Crystal, Symmetry, Case, Functional, Result, experimental value
Pa2SnO6, P-1, -, r²SCAN+rVV10, bulk modulus B_0 108 GPa, -
UReB4, Pmmm, -, r2SCAN, weighted surface energy of the Wulff shape 1.66 J m⁻²; Wulff shape flatness 1.19; elongation of the Wulff shape 1.06; particle sphericity from the Wulff construction 0.91; formation energy of a 5-nanometer particle -0.139 eV atom⁻¹, -
Ti7MoN8, Cmmm, -, r2SCAN, E_form -1.74 eV atom⁻¹, -
Ca15ZnO16, P42/nmc, -, r²SCAN0, theoretical E_g 5.30 eV, -
AgAl2, Fm-3m, (331) surface, r2SCAN, work function φ 4.37 eV, -
IrPt5Ge3, I-4m2, -, r2SCAN, average volume per atom 16.3 Å³/atom, -
Mg15Ti16RuO48, R3, -, r2SCAN, bulk modulus B_0 176 GPa, -
TiTaW3Hg, P4/nmm, -, r2SCAN, weighted surface energy of the Wulff shape 1.30 J m⁻²; surface area fraction of the dominant form on the equilibrium crystal shape 66 %; Wulff shape flatness 3.85; elongation of the Wulff shape 1; particle sphericity from the Wulff construction 0.68; formation energy of a 5-nanometer particle 0.179 eV atom⁻¹, -
La7Sc8ThO24, Pm, -, HSE06, E_form -3.63 eV atom⁻¹, -
LuCuO2, P63/mmc, (21-30) facet, r2SCAN, surface formation energy 1.12 J m⁻², -
GeSi2O6, C2/c, -, r2SCAN, E_form -2.59 eV atom⁻¹, -
Li2GaTi2IrO8, P212121, -, r²SCAN+U, average volume per atom 10.2 Å³/atom, -
InGa3Sb3As, Pmn21, -, r²SCAN+rVV10, average volume per atom 28.3 Å³/atom, -
Hf6Sn3C4, P63/mmc, -, r2SCAN, theoretical E_g 0.00 eV, -
Li2Si4O9, Ccc2, -, G₀W₀@r²SCAN, bandgap calculated with G0W0 9.23 eV, -
CdInAsTe, Pmn21, -, r²SCAN+rVV10, average volume per atom 31.1 Å³/atom, -
Gd3GaO, Pm-3m, (110) facet, r2SCAN, work function φ 2.84 eV, -
Ti23RuO48, Cm, -, r²SCAN+U, bulk modulus B_0 197 GPa, -
AlB2-type VB2, P6/mmm, -, r2SCAN, shear modulus 256 GPa; modulus of elasticity in tension 596 GPa, Young's modulus 510 GPa
CsBaSr2Mg7Al9N16, P1, -, r2SCAN, bulk modulus B_0 138 GPa, -
NaInTe2, R-3m, (10-14) facet, r²SCAN+rVV10, ionization potential 5.06 eV, -
ZnAl4, R-3m, -, r2SCAN, bulk modulus B_0 92 GPa, -
ilmenite-type ZnMnO3, -, -, r²SCAN+U, shear modulus 63 GPa; modulus of elasticity in tension 171 GPa, -
KRu2Sb2, I4/mmm, -, r²SCAN+rVV10, E_form -0.18 eV atom⁻¹, -